Calculated properties

| compound | space group | case | functional | EA [eV] |
|---|---|---|---|---|
| ScAlO₃ (scandium aluminate) | C2/m, monoclinic | (1 0 0) slab, 12.5 Å film | DFT-PBEsol | 2.41 |